Computed values

Zn(C2H5)2* → Zn(C2H5)* + C2H5* step on acac-precovered Mo(110) (2.3 acac nm⁻²), 1.75 nm² cell, acac: acetylacetonate
functional: harmonic transition-state theory on RPBE//rev-vdW-DF2
remark: it may split as it lands; the layer has a lower arrangement that the search missed; may be too fast, as any rise to the separated fragments isn't counted; the reactant is unbound in this method, so this means little
log10 k_fwd (s⁻¹) at 200 °C: 12.7
log10 k_fwd (s⁻¹) at 300 °C: 12.9
log10 k_fwd (s⁻¹) at 400 °C: 13.0

reaction HI* → H* + I* on Ru(0001) precovered with 1.9 (Cp) per nm², lateral cell area: 1.59 nm²
functional: harmonic transition-state theory on r2SCAN+rVV10//rev-vdW-DF2
remark: the same calculation in rev-vdW-DF2 missed its lab check on clean surfaces' barriers
log10 k_fwd (s⁻¹) at 200 °C: 10.4
log10 k_fwd (s⁻¹) at 300 °C: 10.8
log10 k_fwd (s⁻¹) at 400 °C: 11.1
log10(k_rev/s⁻¹) at 300 °C, per site at unit coverages: -10.3

CCCHC(O)CO(ads) → CCCHCO(ads) + CO(ads) on Rh(100)
functional: harmonic transition-state theory on RPBE//rev-vdW-DF2
log10 k_fwd (s⁻¹) at 200 °C: 11.2
log10 k_fwd (s⁻¹) at 300 °C: 11.6
log10 k_fwd (s⁻¹) at 400 °C: 11.9
log10(k_rev/s⁻¹) at 300 °C, per site at unit coverages: 0.4

elementary step cyclo[CCHCHCHCH]* → cyclo[CCCHCHCH]* + H* on the Ir(100) surface
functional: harmonic transition-state theory on rev-vdW-DF2
remark: this method missed its lab check on barriers
log10 k_fwd (s⁻¹) at 200 °C: 8.5
log10 k_fwd (s⁻¹) at 300 °C: 9.3
log10 k_fwd (s⁻¹) at 400 °C: 9.9
log10(k_rev/s⁻¹) at 300 °C, per site at unit coverages: 7.5

reaction Mo((CH3)3CN)2(N(CH3)2)2* → Mo((CH3)3CN)2(CH3NCH2)(N(CH3)2)* + H* on Si-terminated tetragonal MoSi2(112) precovered with 4.8 H per nm², lateral cell area: 1.65 nm²
functional: harmonic transition-state theory on optB88-vdW//rev-vdW-DF2
remark: the same calculation in rev-vdW-DF2 missed its lab check on clean surfaces' barriers; the barrier may be far too high, as the path may not begin at the reactant's lowest pose; the surface itself rearranges; the layer rearranges into a higher form than its reference, and a lower one may exist; may be too fast, as any rise to the separated fragments isn't counted
log10 k_fwd (s⁻¹) at 200 °C: 0.8
log10 k_fwd (s⁻¹) at 300 °C: 2.6
log10 k_fwd (s⁻¹) at 400 °C: 4.0
log10(sr) at 300 °C, with sr the reactive sticking coefficient without blocking by the layer: 0.0

reaction AlH3(N(CH3)3)* → AlH3* + N(CH3)3* on Al-terminated RuAl(100) precovered with 1.9 dmbd per nm², 1.61 nm² cell, dmbd: 2,3-dimethylbutadiene
functional: harmonic transition-state theory on rev-vdW-DF2
remark: this method missed its lab check on clean surfaces' barriers; only an estimate, as no saddle converged; may be too fast, as any rise to the separated fragments isn't counted
log10 k_fwd (s⁻¹) at 200 °C: 4.0
log10 k_fwd (s⁻¹) at 300 °C: 5.8
log10 k_fwd (s⁻¹) at 400 °C: 7.0
log10(sr) at 300 °C, with sr the reactive sticking coefficient without blocking by the layer: 0.0

reaction Ni(dmap)2* → Ni(CH3N(CH3)CHCH(CH3)O)(dmap)* + H* on Ni/Si-terminated NiSi(111) precovered with 2.6 H per nm², 1.54 nm² cell, dmap: 1-dimethylamino-2-propoxide
functional: harmonic transition-state theory on rev-vdW-DF2
remark: this method missed its lab check on clean surfaces' barriers; may be too fast, as any rise to the separated fragments isn't counted; further bonds break past the saddle
log10 k_fwd (s⁻¹) at 200 °C: -6.6
log10 k_fwd (s⁻¹) at 300 °C: -3.0
log10 k_fwd (s⁻¹) at 400 °C: -0.4
log10(sr) at 300 °C, with sr the reactive sticking coefficient without blocking by the layer: 0.0

the reaction Al(CH3)3* → Al(CH3)2* + CH3* on Al-terminated D023-ZrAl3(110)
functional: harmonic transition-state theory on RPBE//rev-vdW-DF2
remark: it probably has a faster way to split; further bonds break past the saddle
log10 k_fwd (s⁻¹) at 200 °C: 12.7
log10 k_fwd (s⁻¹) at 300 °C: 12.7
log10 k_fwd (s⁻¹) at 400 °C: 12.7
log10(k_rev/s⁻¹) at 300 °C, per site at unit coverages: 10.4
log10 of the reactive sticking coefficient at 300 °C: -3.0

the reaction Hf(NH3)F2* → Hf(NH2)F2* + H* on Hf/N-terminated HfN(100)
functional: harmonic transition-state theory on r2SCAN+rVV10//rev-vdW-DF2
remark: the same calculation in rev-vdW-DF2 missed its lab check on barriers; the barrier may be too low, as DFT didn't follow the whole path
log10 k_fwd (s⁻¹) at 200 °C: 7.6
log10 k_fwd (s⁻¹) at 300 °C: 8.3
log10 k_fwd (s⁻¹) at 400 °C: 8.9
log10(k_rev/s⁻¹) at 300 °C, per site at unit coverages: -3.2

Ti(CH3)Cl2* dissociation to Ti(CH3)Cl* + Cl* on the Ti5Si3(0001) surface exposing both Si and Ti
functional: harmonic transition-state theory on optB88-vdW//rev-vdW-DF2
remark: the same calculation in rev-vdW-DF2 missed its lab check on barriers; the program warned about an electronic state
log10 k_fwd (s⁻¹) at 200 °C: 8.5
log10 k_fwd (s⁻¹) at 300 °C: 9.2
log10 k_fwd (s⁻¹) at 400 °C: 9.7
log10(k_rev/s⁻¹) at 300 °C, per site at unit coverages: 5.2

Al(CH3)2Cl(ads) → Al(CH3)Cl(ads) + CH3(ads) on CoAl(110) (Al/Co termination, Al precoverage 14.3 nm⁻²), lateral cell area: 0.91 nm²
functional: harmonic transition-state theory on optB88-vdW//rev-vdW-DF2
remark: the same calculation in rev-vdW-DF2 missed its lab check on clean surfaces' barriers; it may split as it lands; may be too fast, as any rise to the separated fragments isn't counted
log10 k_fwd (s⁻¹) at 200 °C: 12.6
log10 k_fwd (s⁻¹) at 300 °C: 12.8
log10 k_fwd (s⁻¹) at 400 °C: 12.8

the reaction SiBr2I* → SiBr2* + I* on Si-terminated HfSi(210) (axes b < c < a)
functional: harmonic transition-state theory on rev-vdW-DF2
remark: this method missed its lab check on barriers
log10 k_fwd (s⁻¹) at 200 °C: 12.0
log10 k_fwd (s⁻¹) at 300 °C: 12.1
log10 k_fwd (s⁻¹) at 400 °C: 12.2
log10(k_rev/s⁻¹) at 300 °C, per site at unit coverages: 8.9